First-principles data

| crystal | symmetry | system | method | remark | result |
|---|---|---|---|---|---|
| orthorhombic NiAu5Cu6 | Cmmm | - | r2SCAN+rVV10+SOC | - | electronic DOS in a window of about ±0.4 eV centered on the Fermi energy 0.321 states/eV per atom |
| tetragonal Zr2MoGe2 | P4/mbm | - | v2-sregTM | - | electronic DOS in a window of about ±0.4 eV centered on the Fermi energy 0.379 states/eV per atom |
| tetragonal Ag2GaGeTe4 | I-4 | - | SG4 | - | electronic DOS in a window of about ±0.4 eV centered on the Fermi energy 0.316 states/eV per atom |
| UIrSn | P-62m | - | PBEsol | - | electronic DOS in a window of about ±0.4 eV centered on the Fermi energy 1.860 states/eV per atom; spin polarization near the Fermi level 77.58 %; largest atomic spin magnetic moment 1.862 μB |
| Ca2PtAl3 | R-3m | neutral C interstitial, 24-atom cell | r2SCAN+SOC | - | electronic DOS in a window of about ±0.4 eV centered on the Fermi energy 0.407 states/eV per atom |
| hexagonal Sb2Te | P-3m1 | Sb-site Lu (site 1 of 3), 1 in 24 | HSE06+D3(BJ) | - | electronic DOS in a window of about ±0.4 eV centered on the Fermi energy 0.174 states/eV per atom |
| Ta4V9 | R-3m | Mn substituting for V (6-fold site), 1 in 36 | r²SCAN | - | electronic DOS in a window of about ±0.4 eV centered on the Fermi energy 1.058 states/eV per atom |
| D019 MoCo3 | P63/mmc | Re substituting for Mo, 1 in 6 | r²SCAN | - | electronic DOS in a window of about ±0.4 eV centered on the Fermi energy 0.734 states/eV per atom; spin polarization near the Fermi level 12.02 %; total magnetization of the cell 10.66 μB; largest atomic spin magnetic moment 0.750 μB |
| tetragonal Pd6Pt2ZnCd3 | I4mm | - | LDA | - | electronic DOS in a window of about ±0.4 eV centered on the Fermi energy 0.757 states/eV per atom |
| tetragonal Ba2MgAg3Sn4 | P-4m2 | - | r²SCAN | - | electronic DOS in a window of about ±0.4 eV centered on the Fermi energy 0.405 states/eV per atom |
| trigonal YIrZn | P31m | Zn-site Cu, 1 in 9 | r²SCAN | - | electronic DOS in a window of about ±0.4 eV centered on the Fermi energy 0.415 states/eV per atom |
| B2 CoAl | Pm-3m | Mn substituting for Al, 12.5% Mn | r²SCAN | - | electronic DOS in a window of about ±0.4 eV centered on the Fermi energy 0.393 states/eV per atom; spin polarization near the Fermi level 52.24 %; total magnetization of the cell 5.252 μB; largest atomic spin magnetic moment 3.418 μB |
| cubic K2NbRuO6 | Fm-3m | neutral vacancy on the O sublattice, 30-atom cell | r2SCAN+rVV10 | - | electronic DOS in a window of about ±0.4 eV centered on the Fermi energy 0.462 states/eV per atom |
| YZr2Pd9 | P4/mmm | - | HSE06 | - | electronic DOS in a window of about ±0.4 eV centered on the Fermi energy 0.105 states/eV per atom |
| rhombohedral Co2Pd3 | R-3m | neutral vacancy on the Pd sublattice (next to 3 Co and 9 Pd), 35-atom cell | PBEsol | - | electronic DOS in a window of about ±0.4 eV centered on the Fermi energy 1.229 states/eV per atom; spin polarization near the Fermi level -39.98 %; total magnetization of the cell 30.54 μB; largest atomic spin magnetic moment 1.899 μB |
| tetragonal Cd2Sn2S3Te | P4mm | - | LDA | - | electronic DOS in a window of about ±0.4 eV centered on the Fermi energy 0.176 states/eV per atom |
| orthorhombic CaGaAl2 | Pnma | - | r2SCAN+rVV10 | - | electronic DOS in a window of about ±0.4 eV centered on the Fermi energy 0.301 states/eV per atom |
| tetragonal Rh2PdCu9 | P4/mmm | - | r²SCAN | - | electronic DOS in a window of about ±0.4 eV centered on the Fermi energy 0.669 states/eV per atom |
| tetragonal Hf2TiGe2 | P4/mbm | - | optB88-vdW | - | electronic DOS in a window of about ±0.4 eV centered on the Fermi energy 0.798 states/eV per atom |
| Rh5Ge3 | Pbam | - | optPBE-vdW | - | electronic DOS in a window of about ±0.4 eV centered on the Fermi energy 0.531 states/eV per atom |
| Mo4As3P | Pm | Si substituting for As (site 1 of 3), 1 in 12 | PBEsol | - | electronic DOS in a window of about ±0.4 eV centered on the Fermi energy 0.606 states/eV per atom |
| tetragonal Y3Ru2Ni | P4/mmm | - | PBEsol | - | electronic DOS in a window of about ±0.4 eV centered on the Fermi energy 0.538 states/eV per atom; isotropic shear modulus μ (Hill approximation) 48.95 GPa; Hill Young's modulus EH 128.3 GPa; elastic stiffness coefficient c11 207.7 GPa; elastic stiffness coefficient c12 65.58 GPa; elastic stiffness coefficient c13 70.03 GPa |
| Li9Mg2CoO3 | P-3m1 | - | PBEsol | doubtful: the run may have ended in a false, metastable or unconverged electronic or spin state | electronic DOS in a window of about ±0.4 eV centered on the Fermi energy 0.526 states/eV per atom; spin polarization near the Fermi level -56.40 %; Li3MgO–Li3CoO mixing energy (Pm-3m endmembers as reference) -18.35 meV/atom |
| MnCo2Ge | Fm-3m | As substituting for Mn, 25% As | HSEsol | - | electronic DOS in a window of about ±0.4 eV centered on the Fermi energy 0.273 states/eV per atom; spin polarization near the Fermi level 10.35 %; total magnetization of the cell 18.89 μB; largest atomic spin magnetic moment 3.726 μB |
| Ca2Ni12P7 | P-6 | Sr substituting for Ca (15-fold site), 1 in 4 | rVV10 | - | electronic DOS in a window of about ±0.4 eV centered on the Fermi energy 0.562 states/eV per atom |
| cubic Zn7Al | Fm-3m | neutral vacancy on the Al sublattice, 32-atom cell | PBEsol | doubtful | electronic DOS in a window of about ±0.4 eV centered on the Fermi energy 0.335 states/eV per atom |
| Hf2TaSe4Te2 | P3m1 | neutral Se vacancy (site 3 of 4), 36-atom cell | r2SCAN+D3(BJ) | - | electronic DOS in a window of about ±0.4 eV centered on the Fermi energy 0.388 states/eV per atom |
| tetragonal Ca2MgZn4Al3 | P-4m2 | - | rev-vdW-DF2 | - | electronic DOS in a window of about ±0.4 eV centered on the Fermi energy 0.427 states/eV per atom |
| TiVCrMn | P4mm | - | OFR2 | - | electronic DOS in a window of about ±0.4 eV centered on the Fermi energy 1.163 states/eV per atom |
| tetragonal Mg2Sc2Au2AgZn | P-4m2 | neutral Zn-on-Ag antisite, 32-atom cell | r²SCAN | - | electronic DOS in a window of about ±0.4 eV centered on the Fermi energy 0.484 states/eV per atom |
| monoclinic La4B2O5 | C2/m | - | PBEsol+D3(BJ) | - | electronic DOS in a window of about ±0.4 eV centered on the Fermi energy 0.373 states/eV per atom |
| hexagonal Y5NiPb3 | P63/mcm | - | HSE06 | - | electronic DOS in a window of about ±0.4 eV centered on the Fermi energy 0.528 states/eV per atom |